Formula, Symmetry, Method, Remark, Sr2N2H–Ca2N2H mixing energy (C2/c endmembers as reference) [meV/atom]
SrCaN2H, P-1, rVV10, doubtful: it includes the strain energy of another functional's geometry, 10.79